DFT results

Crystal, Space group, System, Theory, Volume per atom [Å³ per atom]
CaTl2Si2, P4mm, +0.5% biaxial strain in the (110) plane, revPBE+D3(BJ), 28.8